Computed values

crystal	space group	case	functional	remark	WF [eV]
(0 0 1) Ti6CoCu5 surface	C2/m	12.6 Å film	DFT (LDA)	doubtful	3.76
(0 0 1) Nb3WMo8 surface	Immm	4.7 Å film	r²SCAN+SOC	-	3.90
(1 0 1) Mn2Pd3 surface	I4/mmm	9.0 Å film	DFT-r2SCAN	not the ground state	4.05
Sc2SeS	R3m	(11-20) surface, 10.9 Å film	DFT-HSE06	-	3.12
(0 0 1) Zr2O surface	Pnnm	9.6 Å film	DFT-PBEsol	-	3.24
(1 0 0) Ta8Pt surface	I4/mmm	19.2 Å film	DFT-PBEsol	-	4.09
(1 1 0) IrCoGa2 surface	P4/mmm	8.3 Å film	HISS	doubtful	4.77
(10-10) La3ZnIn2 surface	P-3m1	9.4 Å film	DFT-PBEsol	-	3.23